First-principles data

## LaY2Al (space group Immm)
DFT-r2SCAN results
average Bader volume per La atom: 32.8 Å^3
average Bader volume per Y atom: 25.2 Å^3
average Bader volume per Al atom: 37.8 Å^3